Calculated properties

| Compound | Space group | System | Method | Remark | Result |
|---|---|---|---|---|---|
| isolated slab with 6 metal-atom layers built from bulk P21/c HfO2 in the (-111) orientation | - | 2×1 cell, bare, doped with 1 Si for Hf per 87 Å² cell, dopants in the outermost cation layer | r2SCAN+rVV10 | this method missed its lab check | silicon segregation energy ΔE_seg (zero at the film center, negative = more stable) -1.294 eV per Si |
| amorphous InGaZnO4 of low density (4.75 g/cm³) | - | H atom (neighbours Ga at 1.62 Å (which has 3 O), In at 1.91 Å (4 O); nearest O at 2.76 and 2.76 Å) at an O vacancy holding one H (charge -1; as H on metal; the missing O was bonded to 2 In and 1 Ga; nearest metals Ga at 1.7 Å, In at 1.9 Å, Ga at 3.3 Å, Zn at 3.6 Å and In at 3.7 Å) | r²SCAN | such values missed their lab check, which had only other elements; a learned potential made the glass; it may ionize in a larger cell; metals trap two of the electrons, and in HSE06 such forms are almost never as stable as charge +1 | quadrupolar coupling C_Q(²H) 0.098 MHz; quadrupole asymmetry parameter η 0.07 |
| gaseous Hf(NEt2)3 | - | name: tris(diethylamido)hafnium | binary-encounter-Bethe (BEB) theory on Hartree-Fock orbitals with an ωB97M-V threshold | not checked against measurements; Hartree-Fock's electronic state may differ from DFT's | Maxwellian-averaged ionization rate coefficient at an electron temperature of 2 eV 3.2e-15 m³/s; Maxwellian-averaged ionization rate coefficient at an electron temperature of 3 eV 1.4e-14 m³/s; Maxwellian-averaged ionization rate coefficient at an electron temperature of 5 eV 6.7e-14 m³/s; Maxwellian-averaged ionization rate coefficient at an electron temperature of 10 eV 3.1e-13 m³/s |
| the reaction O2* → 2 O* on Ru(0001) precovered with 2.5 acac per nm² | - | 1.59 nm² cell, acac: acetylacetonate | harmonic transition-state theory on rev-vdW-DF2 | this method missed its lab check on clean surfaces' barriers; the barrier may be far too high, as the top wasn't joined to the reactant; any barrier to entering the layer is left out; no saddle, as the path falls straight to the products | log₁₀ of the reaction probability per gas-surface collision at 300 °C, without blocking by the layer 0.0 |
| amorphous In-Ga oxide (In:Ga = 1:1) | - | In atom (bonded to 5 O; 3.84 Å from the defect) at an O vacancy (charge 0; the missing O was bonded to 1 In and 3 Ga; nearest metals In at 1.5 Å, Ga at 1.6 Å, Ga at 2.7 Å, Ga at 2.7 Å and Ga at 3.1 Å) | r²SCAN | such values missed their lab check, which had only other elements; a learned potential made the glass; includes a lasting rearrangement of the glass | C_Q(¹¹⁵In) -124 MHz; quadrupole asymmetry parameter η 0.89 |
| loss of F⁻ from TiFCl2 on gas-phase electron attachment to leave neutral TiCl2 | - | - | PBE0-D3(BJ)//ωB97X-D3(BJ) | not checked against measurements | thermochemical reaction threshold ΔE(0 K) 2.73 eV |
| amorphous phase of Si4O5N2 | - | one NH3 molecule, at the minimum-energy site of one simulation cell, centre 2.43 Å from the closest atom of the guest-free glass, closest contact N···Si = 1.84 Å | r2SCAN on r2SCAN+rVV10 geometries | not checked against measurements; a learned potential made the glass; bonds of the glass change | gas insertion energy E_ins (w.r.t. the free gas, negative for binding) -1.73 eV |
| wurtzite AlN | P63mc | Zn on Al's site, charge -1, no free-carrier scattering, 1e20 defects/cm³ | HSE06 (partly with r2SCAN force constants) + T-matrix and Boltzmann transport | the same calculation in r2SCAN missed its lab check on dopants that give free carriers; the defect's scattering is probably a little low | ⟨τph-def⁻¹⟩ at 2 THz (IFC perturbation only) 0.072 ns⁻¹; ⟨τph-def⁻¹⟩ at 3 THz (IFC perturbation only) 0.39 ns⁻¹; ⟨τph-def⁻¹⟩ at 4 THz (IFC perturbation only) 1.4 ns⁻¹; ⟨τph-def⁻¹⟩ at 6 THz (IFC perturbation only) 21 ns⁻¹; ⟨τph-def⁻¹⟩ at 8 THz (IFC perturbation only) 65 ns⁻¹; ⟨τph-def⁻¹⟩ at 12 THz (IFC perturbation only) 59 ns⁻¹ |
| gaseous ZnMe(OEt) | - | name: ethoxo(methyl)zinc | PBE0-D3(BJ)//ωB97X-D3(BJ) | not checked against measurements | vertical ionization energy 9.12 eV; adiabatic IE 8.73 eV |
| amorphous Al2O3 with 7.2 OH per nm² | - | reaction TiCl4 → TiCl3* + Cl*, 1.11 nm² cell | r2SCAN+rVV10 | not checked against measurements; one patch of a glass that a learned potential made; other bonds change too; the slab has a lower form | reaction energy before product desorption, relative to the separated reactants -1.34 eV |
| Si(100)-(2×1):H with H–Si–Si–H dimers | - | C atom (in C7H10Ru; bonded to 2 H and 2 C) of the adsorbed product of the step Si-H* + Ru(EtCp)(dmpd) → Si-Ru(EtCp)* + Hdmpd (dmpd = 2,4-dimethylpentadienyl), at a coverage of 0.85/nm² | PBEsol ΔSCF on r2SCAN+rVV10 geometries | its lab check passed, but had no case like this; the product may have lower forms | EB(C 1s) (adsorbate-free surface E_vac = 0, calibrated to one experimental line) 290.16 eV |
| oxygen vacancy in amorphous In–Ga–Zn–O (In:Ga:Zn = 1:1:2) | - | 162-atom supercell, sample 4 | HSE06 (relaxed in HSE06) + transition-state theory with r2SCAN prefactors | a learned potential made the glass; not checked against measurements; corrected for the glass's own relaxation | log10 of the defect diffusivity in cm²/s, charge +2, 100 °C -15.4; log10 of the defect diffusivity in cm²/s, charge +2, 200 °C -12.6; log10 of the defect diffusivity in cm²/s, charge +2, 300 °C -10.9; log10 of the defect diffusivity in cm²/s, charge +2, 400 °C -9.6 |
| originally adsorbate-free (111) facet of bixbyite In2O3 after an uptake of 10.1 HF per nm² | - | removal of one surface atom as H2O(g), surface area of 1.78 nm² per cell | HSE06//r2SCAN+rVV10 | not checked against measurements; a rebuilt layer, which a real surface needn't reach; an upper bound | removal energy of the most easily removed site found, with surface species providing any ligands 0.78 eV |
| SiHCH2CHCH2_ads → SiCH2CHCH2_ads + H_ads on silicon-terminated NiSi2(111) | - | - | harmonic transition-state theory on optB88-vdW//rev-vdW-DF2 | the same calculation in rev-vdW-DF2 missed its lab check on barriers | log10(k1/s⁻¹), forward step, T = 200 °C 5.6; log10(k1/s⁻¹), forward step, T = 300 °C 6.9; log10(k1/s⁻¹), forward step, T = 400 °C 7.8; log10 of the site-normalized backward rate constant in s⁻¹ at unit coverages, 300 °C 7.9 |
| monoclinic (P21/c) ZrO2 with N on 3.12% of the anion sites and F on 3.12% of the anion sites | - | Zr32O60N2F2 supercell, zero stress | r2SCAN+rVV10 | - | angle between the a and c axes of the monoclinic cell (β) 99.4 °; unit-cell volume per cation site 35.24 Å^3 |
| InTaS2 | P-6m2 | r2SCAN structure | LAK + Boltzmann transport with a constant mean free path | the same calculation in r2SCAN missed its lab check; so anisotropic that a polycrystal's value can lie far from the mean | effective carrier density derived from the magnitude of the averaged Hall coefficient at 295 K 1.58 ×10²² cm⁻³; carrier Hall mobility normalised to a mean free path of 1 nm at 295 K 1.90 cm²/(V s) |